1. monoclinic Mg₂TaN₃ (C2/m): r²SCAN cell volume per atom 10.4 Å^3/atom
2. orthorhombic TbNiSi₃ (Cmmm): r²SCAN cell volume per atom 16.3 Å^3/atom
3. tetragonal NaAgAl₂Cl₈ (I4̄): r²SCAN+rVV10 cell volume per atom 23.7 Å^3/atom
4. triclinic SrHg₃Bi (P1): r²SCAN cell volume per atom 29.8 Å^3/atom